First-principles data

We ran r²SCAN+rVV10 on rescaled r²SCAN geometries on hydrogen trapped by the silicon vacancy in TiSi2 (Cmcm) (lowest-energy V_Si site, H coordination: 3 Ti + 3 Si, incl. E_f(V_Si), μ_H from H2(g), μ_Si from pure Si) (remark: not checked against measurements) and found that its solution energy (without zero-point energy) is 0.85 eV and its solution energy (with zero-point energy from r2SCAN) is 0.86 eV. When the reaction CH3C(CH3)N* → CH3CN* + CH3* on N/Ti-terminated TiN(100) is calculated with RPBE//rev-vdW-DF2 (remark: not checked against measurements), the reaction energy (each species adsorbed separately) is 0.82 eV. When gaseous SrS (name: strontium monosulfide) is calculated with ωB97M-V//ωB97X-D3(BJ), the S 3p share of the orbital emptied by vertical ionization is 93 %, the share of the orbital emptied by vertical ionization that lies outside the free atoms' occupied shells is 7 % and the root-mean-square radius of the orbital emptied by vertical ionization is 1.5 Å. We ran ωB97X-D3(BJ) on gaseous GeMeF3⁺ (doublet, cation of: trifluoro(methyl)germane) and found that its zero-point energy is 1.121 eV, its lowest harmonic wavenumber is 81 cm-1 and its highest harmonic wavenumber is 3213 cm-1. When W substituting for Si at the (110) twin boundary in MnP-type NiSi (one solute atom per 0.68 nm²) is calculated with DFT (PBEsol) (remark: not checked against measurements; the fracture surfaces are metastable), the Rice-Wang change in the work of separation per solute atom (negative if embrittling) (solute at its most stable site on either fracture surface) is -0.19 eV. When the Cr_Ga defect in α-GaN (charge 0, spin 3/2, about C1 symmetry, nucleus: Ga with 4 N at 1.95 Å, 3.2 Å from the atom with the most spin) is calculated with HSE06 hybrid DFT (remark: the isotropic part lacks core polarization), the isotropic ⁶⁹Ga hyperfine coupling a is 25.7 MHz and the axial ⁶⁹Ga hyperfine coupling b (A∥ = a + 2b) is 1.26 MHz. When the gas-phase reaction Sr(Me-amd)2 + H2O → Sr(OH)(Me-amd) + HMe-amd (Me-amd: N,N'-dimethylacetamidinato) is calculated with ωB97M-V//PBE0-D3(BJ) (remark: not checked against measurements; the saddle lies below the separated products; the reactants first form a complex; the barrier from the reactants' complex may be much higher), the activation enthalpy at 298 K (one step, from separated reactants) is -68.5 kJ/mol, the Gibbs energy of activation at 298 K and 1 bar (one step, from separated reactants) is -25 kJ/mol, the Gibbs energy of activation at 500 K and 1 bar (one step, from separated reactants) is 5 kJ/mol and the Gibbs energy of activation at 700 K and 1 bar (one step, from separated reactants) is 35 kJ/mol. We ran LAK with a full core hole on r²SCAN geometries on an O atom (neighbours Ga at 1.83 Å (which has 4 O), Ga at 1.93 Å (5 O), Zn at 1.95 Å (4 O)) in amorphous InGaZnO4 generated with a cooling rate of 270 K/ps (non-defective cell, melt-quench realization 4, spectrum broadened by 1 eV, photon energies calibrated using the experimental ZnO peak) (remark: such values missed their lab check; a learned potential made the glass) and found that its onset of the O K-edge absorption (where the cross-section reaches 0.25 Mb) is 532.55 eV, its centroid of the O K-edge absorption (over 528 to 548 eV) is 538.44 eV and its peak energy of the O K-edge absorption (the only peak) is 535.1 eV.